crystal, method, remark, adsorption energy from the free atom (negative if bound) [eV]
single Cu adatom on a 1.5% biaxially compressed Cu(110) surface, r2SCAN+rVV10, this method missed its lab check on metal adatoms, -3.697
"a single Pt adatom on Ru(0001), with a full layer of H in fcc hollows", rev-vdW-DF2, "the same calculation in r2SCAN+rVV10 missed its lab check on metal adatoms; the adatom is metastable, as it's lower once it enters or rearranges the surface", -4.213